BEEF-vdW predicts that a tin dopant on an indium site (4-fold site) in In₂ScS₄ (space group Imma, orthorhombic) (1 of 8 replaced) has a density of states within about 0.4 eV of the Fermi level of 0.284 states/eV per atom.
HSEsol predicts that Sn₂Ir (space group Fm-3m, cubic) has a density of states within about 0.4 eV of the Fermi level of 0.343 states/eV per atom.
DFT (PBEsol) gives a tin dopant on an antimony site in GaHf₅Sb₃ (space group P6₃/mcm, hexagonal) (1 of 12 replaced) a density of states within about 0.4 eV of the Fermi level of 0.412 states/eV per atom.
AM05 gives a mercury dopant on an indium site in Pb₃InZr₅ (space group P6₃/mcm, hexagonal) (1 of 4 replaced) a density of states within about 0.4 eV of the Fermi level of 0.716 states/eV per atom.
r2SCAN meta-GGA predicts that a neutral gold vacancy (10-fold site) in Au₁₀Pd₂Ca (space group P-1, triclinic) (periodic cell with 26 atoms) has a density of states within about 0.4 eV of the Fermi level of 0.352 states/eV per atom.
r2SCAN meta-GGA gives tungsten phosphide (space group P-6m2, hexagonal) a density of states within about 0.4 eV of the Fermi level of 0.382 states/eV per atom.
r2SCAN+rVV10 predicts that an iron dopant on an iridium site in post-perovskite calcium iridate (1 of 6 replaced) has a density of states within about 0.4 eV of the Fermi level of 0.320 states/eV per atom, a spin polarisation near the Fermi level of 15.37 %, a net spin moment of the cell of 2.537 μB and a largest spin moment on one atom of 3.875 μB.
r2SCAN meta-GGA gives a neutral gold vacancy (site 1 of 4) in In₃Au₄Sb₃ (space group P3m1, trigonal) (periodic cell with 30 atoms) a density of states within about 0.4 eV of the Fermi level of 0.355 states/eV per atom.
HSE06+D3(BJ) predicts that a gallium dopant on a niobium site in 2H-niobium disulphide (space group P6₃/mmc, hexagonal) (1 of 8 replaced) has a density of states within about 0.4 eV of the Fermi level of 0.322 states/eV per atom.
HISS gives a cadmium dopant on a magnesium site (next to 4 Mg and 12 Ni) in Ni₈YMg₃ (space group R3m, rhombohedral) (1 of 12 replaced) a density of states within about 0.4 eV of the Fermi level of 0.530 states/eV per atom.
HSE12s gives CuCo₂Nb (space group Fm-3m, cubic) a density of states within about 0.4 eV of the Fermi level of 0.205 states/eV per atom.
HSE06 hybrid DFT gives the neutral oxygen self-interstitial in CuLaO₃ (space group Imma, orthorhombic) (periodic cell with 40 atoms) a density of states within about 0.4 eV of the Fermi level of 0.241 states/eV per atom.
HSE12s gives an osmium dopant on an iron site in Fe₄MnSc (space group F-43m, cubic) (1 of 16 replaced) (remark: doubtful: the run may have ended in a false, metastable or unconverged electronic or spin state) a density of states within about 0.4 eV of the Fermi level of 0.536 states/eV per atom, a spin polarisation near the Fermi level of -34.88 %, a net spin moment of the cell of 61.71 μB and a largest spin moment on one atom of 4.497 μB.
GAM gives Rh₄ScLa₂P₃ (space group P-4m2, tetragonal) a density of states within about 0.4 eV of the Fermi level of 0.651 states/eV per atom.
AM05 gives a neutral niobium vacancy in Ni₃Nb₂Si (space group R-3m, rhombohedral) (periodic cell with 24 atoms) a density of states within about 0.4 eV of the Fermi level of 1.030 states/eV per atom.
r2SCAN meta-GGA predicts that Fe₉ZrHf₂ (space group R-3m, rhombohedral) has a density of states within about 0.4 eV of the Fermi level of 0.502 states/eV per atom, a spin polarisation near the Fermi level of -14.09 % and a largest spin moment on one atom of 2.424 μB.